| Compound | Space group | Case | Method | Remark | Result |
|---|---|---|---|---|---|
| MgSn<sub>2</sub> | #166 | - | r²SCAN+rVV10 | - | density of states within about 0.2 eV of the Fermi energy 0.286 states/eV per atom; avg. Fermi velocity v<sub>F</sub> 8.300 10⁵ m/s |
| Zr<sub>4</sub>InB<sub>2</sub>S | #187 | - | r²SCAN | - | density of states within about 0.2 eV of the Fermi energy 0.434 states/eV per atom |
| V3Ru | Immm | on the lattice of Nb3Ru | GGA-PBEsol | - | density of states within about 0.2 eV of the Fermi energy 0.884 states/eV per atom; avg. Fermi velocity v<sub>F</sub> 3.202 10⁵ m/s |
| Ba<sub>2</sub>RuRhGe<sub>2</sub> | #115 | +1% [100] uniaxial strain | DFT-LDA | - | density of states within about 0.2 eV of the Fermi energy 0.599 states/eV per atom; energy difference ΔE with respect to the unstrained lattice 0.754 meV/atom; stress along the uniaxial loading direction (positive for tension) 1.064 GPa |
| D022 VAl<sub>3</sub> | - | (110) in-plane biaxial strain of +0.5% | r²SCAN | - | density of states within about 0.2 eV of the Fermi energy 0.216 states/eV per atom; avg. Fermi velocity v<sub>F</sub> 2.030 10⁵ m/s; energy difference ΔE with respect to the unstrained lattice 0.777 meV/atom; average in-plane stress (tensile positive) 1.696 GPa |
| LiGeSb | #186 | - | HSE | - | density of states within about 0.2 eV of the Fermi energy 0.088 states/eV per atom |
| SrPdGa | #187 | - | HSE | - | density of states within about 0.2 eV of the Fermi energy 0.571 states/eV per atom |
| ordered Sn<sub>0.5</sub>Ge<sub>2.5</sub>Pb | #160 | - | WC | - | density of states within about 0.2 eV of the Fermi energy 0.312 states/eV per atom |
| W<sub>2</sub>TiSi<sub>2</sub>C<sub>5</sub> | #160 | +3% [0001] uniaxial strain | HSE12s+SOC | - | density of states within about 0.2 eV of the Fermi energy 0.276 states/eV per atom |
| HfZrSbP | R3m | - | HISS | - | density of states within about 0.2 eV of the Fermi energy 0.094 states/eV per atom |
| Zr<sub>4</sub>FeNi | #123 | - | DFT-LDA | - | density of states within about 0.2 eV of the Fermi energy 1.179 states/eV per atom; spin polarisation in the vicinity of the Fermi level 0.46 %; max. atomic spin moment m<sub>s</sub> 0.343 μB |
| AlHf<sub>4</sub>N<sub>4</sub> | #87 | under an applied pressure of 16 GPa | r²SCAN | - | density of states within about 0.2 eV of the Fermi energy 0.374 states/eV per atom |
| YCuGa<sub>5</sub> | #123 | - | DFT-LDA | - | density of states within about 0.2 eV of the Fermi energy 0.402 states/eV per atom |
| Pt<sub>3</sub>Cd<sub>2</sub>Cu | #164 | - | GGA-PBEsol | - | density of states within about 0.2 eV of the Fermi energy 0.543 states/eV per atom; shear modulus (VRH average) 53.01 GPa; VRH Young's modulus 145.1 GPa; C11 261.8 GPa; C12 128.1 GPa; C13 149.9 GPa |
| ScTi<sub>2</sub>B<sub>6</sub> | #191 | - | r²SCAN-L | - | density of states within about 0.2 eV of the Fermi energy 0.194 states/eV per atom |
| B1 TiC | - | +1.5% [001] uniaxial strain | r²SCAN+rVV10 | - | density of states within about 0.2 eV of the Fermi energy 0.128 states/eV per atom; Drude plasma energy ħω_p averaged over directions 3.823 eV; ω<sub>p</sub> (basal plane) 3.815 eV; c-axis unscreened plasma energy 3.839 eV; ρ<sub>0λ</sub> averaged over transport directions 23.20 10⁻¹⁶ Ω m²; resistivity–mean free path product in the basal plane 23.24 10⁻¹⁶ Ω m² |
| PdPt<sub>2</sub>Sb<sub>2</sub> | #166 | - | AM05 | - | density of states within about 0.2 eV of the Fermi energy 0.385 states/eV per atom; shear modulus (VRH average) 27.29 GPa; VRH Young's modulus 76.82 GPa; C11 164.3 GPa; C12 138.8 GPa; C13 108.0 GPa |
| ScPtZn | #189 | - | vdW-DF-cx | - | density of states within about 0.2 eV of the Fermi energy 0.754 states/eV per atom |
| Ag<sub>2</sub>PbS<sub>2</sub>Te | #44 | - | GGA-PBEsol | - | density of states within about 0.2 eV of the Fermi energy 0.236 states/eV per atom; shear modulus (VRH average) 11.43 GPa; VRH Young's modulus 31.95 GPa; isotropic Poisson ratio (VRH) 0.398; polycrystalline longitudinal sound velocity 3.268 km s⁻¹; polycrystalline transverse sound velocity 1.348 km s⁻¹ |
| Ca2PtPd | P4/mmm | - | HSE12s | - | density of states within about 0.2 eV of the Fermi energy 0.242 states/eV per atom; avg. Fermi velocity v<sub>F</sub> 7.869 10⁵ m/s; shear modulus (VRH average) 25.17 GPa; VRH Young's modulus 66.62 GPa; C11 101.9 GPa; C12 51.11 GPa |
| In<sub>2</sub>NP | #160 | - | r²SCAN | - | density of states within about 0.2 eV of the Fermi energy 0.074 states/eV per atom |
| TiMo<sub>2</sub>CN<sub>2</sub> | #156 | - | r²SCAN | doubtful: the cells may be in different spin or electronic states, so their differences needn't come from the stated change | density of states within about 0.2 eV of the Fermi energy 0.240 states/eV per atom |
| Fe2Co2PtNi | P4/mmm | - | HLE17 | - | density of states within about 0.2 eV of the Fermi energy 0.731 states/eV per atom; spin polarisation in the vicinity of the Fermi level -72.16 %; max. atomic spin moment m<sub>s</sub> 2.950 μB |
| AlGa<sub>3</sub>N<sub>2</sub>Sb<sub>2</sub> | #156 | - | r²SCAN-L | - | density of states within about 0.2 eV of the Fermi energy 0.207 states/eV per atom |